DFT results

Calculations on the reaction Si-Si + H2 → Si-H + H-Si of one molecule with one Si-Si bond in x = 1.5 composition of a-SiOₓ modeled by Si$_{44}$O$_{66}$ (single site chosen for a low-energy TS: bond length 2.36 Å, Si under attack bound to 2 O and 2 Si, departing Si bound to 2 O and 2 Si with angles of 97°, 115° and 117° to that bond) with rev-vdW-DF2 on r2SCAN+rVV10 geometries (remark: not checked against measurements; the glass is a bond-switching model) yield a relative energy ΔE of the reactant complex (free gas + empty glass = 0) of 0.38 eV.